DFT results

Task: estimate the r²SCAN result for hexagonal AsBi₂Ti₆ [P6̄2m].
Answer: mean Bader basin volume V_Bader of Ti 13.5 Å3, mean Bader basin volume V_Bader of Bi 31.9 Å3 and mean Bader basin volume V_Bader of As 23.5 Å3

Task: estimate the r²SCAN result for tetragonal Cu₄Si₄Ta₅ [I4/m].
Answer: mean Bader basin volume V_Bader of Ta 14.9 Å3, mean Bader basin volume V_Bader of Cu 12.0 Å3 and mean Bader basin volume V_Bader of Si 15.3 Å3

Q: What does r2SCAN+rVV10 give for monoclinic Cl₁₂Rh₂Tl₅ [C2/m]?
A: The mean Bader basin volume V_Bader of Tl is 26.8 Å3, the mean Bader basin volume V_Bader of Rh is 13.9 Å3 and the mean Bader basin volume V_Bader of Cl is 26.6 Å3.

Task: estimate the r²SCAN result for Y2Mn4Co3C3 [C2/c].
Answer: mean Bader basin volume V_Bader of Y 13.3 Å3, mean Bader basin volume V_Bader of Mn 10.6 Å3, mean Bader basin volume V_Bader of Co 16.2 Å3 and mean Bader basin volume V_Bader of C 10.7 Å3

Task: estimate the r²SCAN result for tetragonal AlMn₃Ni₄ [I4/mmm].
Answer: mean Bader basin volume V_Bader of Mn 11.0 Å3, mean Bader basin volume V_Bader of Ni 14.5 Å3 and mean Bader basin volume V_Bader of Al 6.6 Å3

Task: estimate the r²SCAN result for trigonal Cd₂Cs₃F₉Sn [P3̄m1].
Answer: mean Bader basin volume V_Bader of Cs 33.0 Å3, mean Bader basin volume V_Bader of Cd 14.1 Å3, mean Bader basin volume V_Bader of Sn 18.2 Å3 and mean Bader basin volume V_Bader of F 15.4 Å3

Q: What does r2SCAN+rVV10 give for Ag3TeS4 [Pmn21]?
A: The mean Bader basin volume V_Bader of Ag is 21.3 Å3, the mean Bader basin volume V_Bader of Te is 23.5 Å3 and the mean Bader basin volume V_Bader of S is 25.0 Å3.

Task: estimate the r²SCAN result for triclinic MoO₆Sr₃ [P1].
Answer: mean Bader basin volume V_Bader of Sr 16.3 Å3, mean Bader basin volume V_Bader of Mo 8.4 Å3 and mean Bader basin volume V_Bader of O 14.2 Å3

Q: What does r²SCAN give for Zr2RhIr [Cmcm]?
A: The mean Bader basin volume V_Bader of Zr is 13.2 Å3, the mean Bader basin volume V_Bader of Rh is 21.1 Å3 and the mean Bader basin volume V_Bader of Ir is 25.5 Å3.

Task: estimate the r²SCAN result for Ca2Ni6P5 [I4/mmm].
Answer: mean Bader basin volume V_Bader of Ca 11.7 Å3, mean Bader basin volume V_Bader of Ni 11.6 Å3 and mean Bader basin volume V_Bader of P 16.5 Å3

Task: estimate the r2SCAN+rVV10 result for monoclinic CdNa₂S₂Se₂Sn [C2].
Answer: mean Bader basin volume V_Bader of Na 9.8 Å3, mean Bader basin volume V_Bader of Cd 18.8 Å3, mean Bader basin volume V_Bader of Sn 18.5 Å3, mean Bader basin volume V_Bader of Se 36.3 Å3 and mean Bader basin volume V_Bader of S 32.7 Å3

Task: estimate the r²SCAN result for hexagonal C₂GaNNb₄ [P6̄m2].
Answer: mean Bader basin volume V_Bader of Nb 12.4 Å3, mean Bader basin volume V_Bader of Ga 19.9 Å3, mean Bader basin volume V_Bader of C 11.0 Å3 and mean Bader basin volume V_Bader of N 11.9 Å3

Task: estimate the r²SCAN result for MgPd6As4 [P-6m2].
Answer: mean Bader basin volume V_Bader of Mg 6.8 Å3, mean Bader basin volume V_Bader of Pd 17.2 Å3 and mean Bader basin volume V_Bader of As 18.0 Å3

Task: estimate the r2SCAN+U result for triclinic Cl₂Cu₃O₆Se₂ [P1̄].
Answer: mean Bader basin volume V_Bader of Cu 10.4 Å3, mean Bader basin volume V_Bader of Se 15.7 Å3, mean Bader basin volume V_Bader of Cl 30.5 Å3 and mean Bader basin volume V_Bader of O 13.2 Å3

Task: estimate the r²SCAN result for rhombohedral AlAsSeZn [R3m].
Answer: mean Bader basin volume V_Bader of Zn 15.2 Å3, mean Bader basin volume V_Bader of Al 7.1 Å3, mean Bader basin volume V_Bader of As 36.7 Å3 and mean Bader basin volume V_Bader of Se 32.2 Å3

Q: What does r²SCAN give for monoclinic Al₂MgO₆Te [C2/c]?
A: The mean Bader basin volume V_Bader of Mg is 4.8 Å3, the mean Bader basin volume V_Bader of Al is 3.6 Å3, the mean Bader basin volume V_Bader of Te is 14.5 Å3 and the mean Bader basin volume V_Bader of O is 14.8 Å3.